Calculated properties

Q: What does r2SCAN+rVV10 give for rhombohedral HgBe3S2Te2 in R3m, No. 160?
A: The formation energy per atom is -0.62 eV per atom.

Task: estimate the PBEsol result for tetragonal CaCoCu2O4 in P4/mmm, No. 123.
Answer: formation energy per atom -1.19 eV per atom

Task: estimate the r²SCAN result for orthorhombic ordered Hf0.25Zr0.5Ti0.25O2 in Imm2, No. 44.
Answer: formation energy per atom -3.59 eV per atom

Q: What does HSE06 give for orthorhombic LuTi2Al2Ga2 in Imm2, No. 44?
A: The formation energy per atom is -0.52 eV per atom.

Q: What does r²SCAN give for hexagonal Y3AuAl3Si2 in P-62m, No. 189?
A: The formation energy per atom is -0.76 eV per atom.

Task: estimate the optB88-vdW result for Mn2RhB2 in Cmmm (remark: doubtful: it includes the strain energy of another functional's geometry).
Answer: formation energy per atom -0.29 eV per atom

Task: estimate the PET-OMat-S (machine-learned potential) result for orthorhombic Ca4Au4Bi3As in Imm2, No. 44.
Answer: formation energy per atom -0.69 eV per atom

Q: What does rSCAN give for tetragonal Pb3SnS4 in P4/mmm, No. 123?
A: The formation energy per atom is -0.60 eV per atom.

Task: estimate the HSE06 result for Al8P3As4Sb in Pm.
Answer: formation energy per atom -0.60 eV per atom

Task: estimate the HSE06 result for orthorhombic CdSbP in I212121, No. 24.
Answer: formation energy per atom -0.08 eV per atom

Q: What does r²SCAN give for tetragonal MgZnGeSe4 in I-4, No. 82?
A: The formation energy per atom is -0.78 eV per atom.

Task: estimate the HSE06 result for rhombohedral ordered Sn0.5Si0.125Ge0.375 in R3m, No. 160.
Answer: formation energy per atom 0.12 eV per atom

Q: What does r²SCAN give for monoclinic ordered Ba0.2Sr0.2Ca0.6O in Cm, No. 8?
A: The formation energy per atom is -3.01 eV per atom.

Task: estimate the r2SCAN+D3(BJ) result for tetragonal BaZn2Sb in P4mm, No. 99.
Answer: formation energy per atom -0.27 eV per atom

Task: estimate the PET-OMAD-S (machine-learned potential) result for hexagonal ZrNb2N3 in P-6m2, No. 187.
Answer: formation energy per atom -1.54 eV per atom

Task: estimate the HSE06+D3(BJ) result for trigonal Hf2TiSe3Te3 in P3m1, No. 156.
Answer: formation energy per atom -1.20 eV per atom

Task: estimate the MACE-MPA-0 (machine-learned potential) result for orthorhombic MgTa2O6 in Imm2, No. 44.
Answer: formation energy per atom -2.98 eV per atom

Q: What does LDA give for trigonal ZrVInC in P-3m1, No. 164 (remark: doubtful: it includes the strain energy of another functional's geometry)?
A: The formation energy per atom is -0.55 eV per atom.

Q: What does HSE06 give for tetragonal Ti3Mo in P4/nmm, No. 129?
A: The formation energy per atom is 0.04 eV per atom.

Q: What does HSE06 give for monoclinic ordered PbSe0.5S0.5 in C2/m, No. 12?
A: The formation energy per atom is -0.58 eV per atom.

Task: estimate the PBEsol result for SrCaAg2P2 in P-3m1.
Answer: formation energy per atom -0.78 eV per atom

Q: What does HSE06 give for orthorhombic ZrW2Si6 in C222, No. 21?
A: The formation energy per atom is -0.37 eV per atom.

Q: What does PBEsol give for tetragonal ScPtZn in I4mm, No. 107?
A: The formation energy per atom is -0.85 eV per atom.

Task: estimate the PBEsol result for cubic Y3ScO in Pm-3m, No. 221.
Answer: formation energy per atom -1.20 eV per atom

Task: estimate the LDA result for tetragonal NaPVO4 in I-4, No. 82 (remark: doubtful: it includes the strain energy of another functional's geometry).
Answer: formation energy per atom -2.19 eV per atom

Task: estimate the PET-OMat-S (machine-learned potential) result for cubic Ti4N in Pm-3m, No. 221.
Answer: formation energy per atom -0.78 eV per atom

Q: What does PBEsol give for Ag2ZnTiS2Te2 in Fmm2?
A: The formation energy per atom is -0.44 eV per atom.

Q: What does r²SCAN give for orthorhombic ordered CsCo2Se1.5S0.5 in Amm2, No. 38 (remark: doubtful)?
A: The formation energy per atom is -0.65 eV per atom.

Task: estimate the PBEsol result for tetragonal Ta3Au2 in I4/mmm, No. 139.
Answer: formation energy per atom -0.18 eV per atom

Task: estimate the r²SCAN result for orthorhombic BeCd3Se2Te2 in Pmm2, No. 25.
Answer: formation energy per atom -0.60 eV per atom

Task: estimate the r²SCAN result for orthorhombic ordered Mg0.2Cd0.8S in Imm2, No. 44.
Answer: formation energy per atom -0.99 eV per atom

Q: What does PBEsol give for trigonal In2GaAl3Sb6 in P31m, No. 157?
A: The formation energy per atom is -0.09 eV per atom.